DFT-HSE06 run on Ni6Zn2Ge, (10-10) film, about 12 Å thick (on the ordered crystal's own axes) finished: work function Φ = 4.6 eV
HSE06+D3(BJ) run on Hf2ZrS4Se2 (P3m1), selenium-site bromine (next to 3 Hf), 1 out of 8 finished: energy of substitution = 0.0 eV
MS-PBEl run on Ti3CoZn2 (P4/mmm) (remark: doubtful: the cells may be in different spin or electronic states, so their differences needn't come from the stated change) finished: N(E) within ~0.4 eV of E_F = 0.909 states/eV per atom
DFT-HSE06 run on BaVF6 (11-20) surface (R-3m), slab thickness = 7.4 Å finished: calculated electronic band gap = 3.3 eV
PBEsol+DMFT run on Mn3N2 (R-3c), (0001) surface, 9.1 Å film finished: long-time d-shell moment in the paramagnet (maximum over sites) = 4.033 μ_B, maximum equal-time d-shell moment = 4.168 μ_B
DFT-HSE06 run on PbSe (P63/mmc), (10-10) surface, 10.9 Å film finished: electron affinity = 4.2 eV [expt.: PbSe (Fm-3m): electron affinity = 4.2 eV]
DFT-r2SCAN run on Fe3Co2Pd (P4/mmm) (remark: doubtful: it includes the strain energy of another functional's geometry) finished: formation enthalpy = -0.1 eV/atom
DFT-HSE06 run on Sr4PBiO (I4mm), bismuth-site antimony, 1 out of 5 (remark: doubtful: it includes the strain energy of another functional's geometry) finished: energy of substitution = -0.3 eV
r2SCAN+SOC run on Sr2PdAl (R3m) (remark: doubtful: it includes the strain energy of another functional's geometry) finished: formation enthalpy = -0.5 eV/atom
r2SCAN+D3(BJ) run on Mg3CdSn2O8 (C2/m), Al substituting for Sn, 1 in 4 finished: net spin magnetic moment per cell = 1 μ_B, max. atomic spin moment m_s = 0.201 μ_B
MACE-MPA-0 (machine-learned potential) run on WCu6Ni (P4/mmm) finished: volume per atom = 12 Å³/atom
DFT-r2SCAN run on KBiO2 (C2/c), Pb substituting for Bi, 1 in 8 finished: energy of substitution = 1.2 eV